Simulation summary

Task: estimate the LAK with a full core hole on r²SCAN geometries result for an O atom (of a hydroxyl; neighbours Ga at 2.02 Å (which has 5 O), In at 2.28 Å (6 O), In at 2.33 Å (5 O); H at 0.983 Å; 0.98 Å from the defect) at interstitial H (charge +1; as a hydroxyl; nearest metals In at 2.5 Å, In at 2.7 Å, In at 2.7 Å, Ga at 2.7 Å and Ga at 2.8 Å) in non-crystalline InGaZnO4 (1 eV broadening, energy scale calibrated to ZnO's measured peak) (remark: not checked against measurements; a learned potential made the glass).
Answer: oxygen K-edge photoabsorption cross section at peak 1 of 4 1.22 Mb, maximum cross-section σ_max of O K-edge absorption peak 2 of 4 0.95 Mb, absolute height of the 3rd of 4 oxygen K-edge absorption peaks 0.96 Mb and oxygen K-edge X-ray absorption cross section at peak 4 of 4 0.54 Mb